Compound, Space group, experimental value, Functional, Result
C-type AlP₃O₉, #9, AlP3O9 (amorphous): refractive index 1.531 (at 546.1 nm), r2SCAN shifted to the HSE06 gap, "real part of the refractive index for E ∥ b at 589 nm 1.59; n (λ = 589 nm, E at 58° to a) 1.60; n (λ = 589 nm, E at 21° to c) 1.60"
Rb2Rh2US6, C2/m, -, r2SCAN shifted to the HSE06 gap, "RI (λ = 589 nm, ⊥ ab plane) 2.42; refractive index at 589 nm in a direction 23° from the b axis 3.04; n (λ = 589 nm, E at 23° to a) 3.24"
triclinic NH₄Zn₄(NH₃)(PO₄)₃, #2, -, r2SCAN shifted to the HSE06 gap, "n (λ = 589 nm, E at 52° to c) 1.58; refractive index at 589 nm in a direction 45° from the b axis 1.59; n (λ = 589 nm, E at 30° to a) 1.59"
rhombohedral Ra₃Yb₄O₉, #155, -, r2SCAN shifted to the HSE06 gap, ordinary index n_o at 589 nm (E ⊥ c) 1.89; n_c(589 nm) 1.94
orthorhombic Rb₂CaSe₂, #72, -, r2SCAN+rVV10 shifted to the HSE06 gap, real part of the refractive index for E ∥ a at 589 nm 1.98; real part of the refractive index for E ∥ b at 589 nm 1.93; n_c(589 nm) 2.00
monoclinic KCeP₄O₁₂, #14, -, r2SCAN+U shifted to the HSE06 gap, "real part of the refractive index for E ∥ b at 589 nm 1.55; real part of the refractive index for E ∥ a at 589 nm 1.56; RI (λ = 589 nm, ⊥ ab plane) 1.58"
orthorhombic Na₂PuCl₅, #63, -, r2SCAN+rVV10 shifted to the HSE06 gap, real part of the refractive index for E ∥ a at 589 nm 1.57; real part of the refractive index for E ∥ b at 589 nm 1.59; n_c(589 nm) 1.61
rhombohedral Na₄NdSm₃Se₈, #166, -, r2SCAN+rVV10 shifted to the HSE06 gap, ordinary index n_o at 589 nm (E ⊥ c) 2.64; n_c(589 nm) 2.45
Ga2UCl6, P21/c, -, r2SCAN+U shifted to the HSE06 gap, "real part of the refractive index for E ∥ b at 589 nm 1.88; refractive index (589 nm, nearly ⊥ ab plane) 1.90; n (λ = 589 nm, E at 5° to a) 1.92"
CsSnBi, P63mc, -, r2SCAN+rVV10 shifted to the HSE06 gap, ordinary index n_o at 589 nm (E ⊥ c) 4.28; n_c(589 nm) 3.28
PbCdI4, C2/m, -, r2SCAN shifted to the HSE06 gap+SOC, "index of refraction at 589 nm approximately perpendicular to the bc-plane 2.55; real part of the refractive index for E ∥ b at 589 nm 2.66; n (λ = 589 nm, E at 8° to c) 2.70"
(H3O)Nd(SO4)2, P21/c, -, r2SCAN+rVV10 shifted to the HSE06 gap, "n (λ = 589 nm, E at 42° to a) 1.67; real part of the refractive index for E ∥ b at 589 nm 1.68; n (λ = 589 nm, E at 43° to c) 1.69"
orthorhombic Rb₃OCl, #62, -, r2SCAN+rVV10 shifted to the HSE06 gap, real part of the refractive index for E ∥ a at 589 nm 1.75; real part of the refractive index for E ∥ b at 589 nm 1.73; n_c(589 nm) 1.77
InOF, P41212, -, r2SCAN shifted to the HSE06 gap, ordinary index n_o at 589 nm (E ⊥ c) 1.76; n_c(589 nm) 1.83
rhombohedral Rb₄Ac₃InO₈, #166, -, r2SCAN shifted to the HSE06 gap, ordinary index n_o at 589 nm (E ⊥ c) 1.95; n_c(589 nm) 1.86
monoclinic Rb₂TlF₃, #12, -, r2SCAN shifted to the HSE06 gap, "RI (λ = 589 nm, ⊥ ab plane) 1.66; real part of the refractive index for E ∥ a at 589 nm 1.67; real part of the refractive index for E ∥ b at 589 nm 1.67"
orthorhombic ordered GeSe₀.₇₅S₀.₂₅, #31, -, r2SCAN shifted to the HSE06 gap, real part of the refractive index for E ∥ a at 589 nm 7.00; real part of the refractive index for E ∥ b at 589 nm 5.16; n_c(589 nm) 5.31
monoclinic K₂NaPbF₆, #14, -, r2SCAN shifted to the HSE06 gap, "refractive index (589 nm, nearly ⊥ ab plane) 1.37; real part of the refractive index for E ∥ b at 589 nm 1.47; n (λ = 589 nm, E at 5° to a) 1.48"
monoclinic NaSrCuS₂, #13, -, r2SCAN shifted to the HSE06 gap, n_c(589 nm) 2.08; real part of the refractive index for E ∥ b at 589 nm 2.18; refractive index at 589 nm normal to the bc plane 2.22
trigonal ordered Cs₀.₅Rb₀.₅SnSb, #156, -, r2SCAN+rVV10 shifted to the HSE06 gap, ordinary index n_o at 589 nm (E ⊥ c) 4.32; n_c(589 nm) 3.13
monoclinic Na₃USn₂S₆, #12, -, r2SCAN shifted to the HSE06 gap, "RI (λ = 589 nm, ⊥ ab plane) 2.59; n (λ = 589 nm, E at 42° to a) 3.26; refractive index at 589 nm in a direction 42° from the b axis 3.34"
LaCe(AsO4)2, I-4m2, -, r2SCAN+U shifted to the HSE06 gap, ordinary index n_o at 589 nm (E ⊥ c) 1.77; n_c(589 nm) 1.85
monoclinic VPO₄, #9, -, r2SCAN+U shifted to the HSE06 gap, "n (λ = 589 nm, E at 44° to c) 1.87; real part of the refractive index for E ∥ b at 589 nm 1.89; n (λ = 589 nm, E at 13° to a) 2.05"
C12H22N2O2S2, P-1, -, r2SCAN+rVV10 shifted to the HSE06 gap, "refractive index at 589 nm in a direction 6° from the b axis 1.64; n (λ = 589 nm, E at 32° to a) 1.72; n (λ = 589 nm, E at 28° to c) 1.77"